LiAgGa2Te4 [I-4]
functional: r²SCAN
maximum phonon frequency at Γ (simulation cell): 316.4 cm⁻¹
mixing enthalpy with respect to I-42d AgGaTe2 and I-42d LiGaTe2: -0.334 meV per atom

tetragonal HfTiSrBaO6 [I-4]
functional: PBEsol
maximum phonon frequency at Γ (simulation cell): 810.9 cm⁻¹

cubic Al4Sb3P [P-43m]
functional: PBEsol
maximum phonon frequency at Γ (simulation cell): 362.6 cm⁻¹
mixing enthalpy with respect to F-43m AlP and F-43m AlSb: 47.34 meV per atom

monoclinic Ge2BiSbTeSe4 [Cm]
functional: SevenNet-0 (machine-learned potential)
maximum phonon frequency at Γ (simulation cell): 177.2 cm⁻¹

B1 CaTe
functional: PBEsol
maximum phonon frequency at Γ (simulation cell): 172.3 cm⁻¹

cubic BaTiO3 [Pm-3m]
functional: PBE
maximum phonon frequency at Γ (simulation cell): 706.4 cm⁻¹

orthorhombic Li2NaN3O6 [Imm2]
functional: PBEsol
maximum phonon frequency at Γ (simulation cell): 1351 cm⁻¹

zinc-blende InAs [F-43m]
functional: PBEsol
remark: doubtful
maximum phonon frequency at Γ (simulation cell): 209.3 cm⁻¹

SnGeSi2O8 [Pm]
functional: rigid-ion Morse (force field)
maximum phonon frequency at Γ (simulation cell): 968.7 cm⁻¹

cubic Si5Ge3 [P-43m]
functional: MACE-MPA-0 (machine-learned potential)
maximum phonon frequency at Γ (simulation cell): 373.6 cm⁻¹
alloy formation energy referenced to the Fd-3m phases of germanium and silicon: 19.78 meV per atom

tetragonal Al2PAs [P-4m2]
functional: SevenNet-l3i5 (machine-learned potential)
maximum phonon frequency at Γ (simulation cell): 400.1 cm⁻¹

orthorhombic Al2Ga2PN3 [Fmm2]
functional: PBE
maximum phonon frequency at Γ (simulation cell): 623.6 cm⁻¹
mixing enthalpy with respect to P-4m2 GaAlP2 and P-4m2 GaAlN2: 174.1 meV per atom